| Compound | Case | Method | Remark | Result |
|---|---|---|---|---|
| a-In–Ga–Zn–O with cation ratio In:Ga:Zn = 2:3:1 | O atom (bonded to 1 In and 2 Ga at 1.84 to 2.12 Å), defect-free, melt-quenched sample 7 | r²SCAN | such values missed their lab check; a learned potential made the glass | ¹⁷O quadrupolar coupling constant C_Q 5.61 MHz; asymmetry ηQ of the quadrupole coupling tensor 0.16 |
| a-In–Ga–Zn–O with cation ratio In:Ga:Zn = 3:1:1 | O atom (bonded to 3 In and 1 Zn at 1.97 to 2.24 Å), defect-free, melt-quenched sample 8 | HSE06 on r2SCAN geometries | such values missed their lab check; a learned potential made the glass | ¹⁷O quadrupolar coupling constant C_Q -1.69 MHz |
| amorphous gallium zinc oxide with an atomic Ga:Zn ratio of 1:1 | O atom (bonded to 1 Ga and 3 Zn; 3.26 Å from the defect) at interstitial H (charge -1; as H on metal; nearest metals Zn at 1.7 Å, Zn at 1.7 Å, Ga at 2.6 Å, Ga at 3.0 Å and Zn at 3.4 Å) | HSE06 on r2SCAN geometries | such values missed their lab check; a learned potential made the glass; the structure isn't a minimum in HSE06; usually not the lowest form at this charge; the sign means little, as η is near 1 | ¹⁷O quadrupolar coupling constant C_Q 3.08 MHz |
| amorphous indium zinc oxide with an atomic In:Zn ratio of 1:5 | O atom (bonded to 1 In and 3 Zn; 3.20 Å from the defect) at interstitial H (charge +1; as a hydroxyl; nearest metals In at 2.5 Å, Zn at 2.5 Å, Zn at 2.6 Å, Zn at 2.8 Å and Zn at 2.8 Å) | r²SCAN | such values missed their lab check; a learned potential made the glass; includes a lasting rearrangement of the glass; the sign means little, as η is near 1 | ¹⁷O quadrupolar coupling constant C_Q 3.36 MHz; asymmetry ηQ of the quadrupole coupling tensor 1 |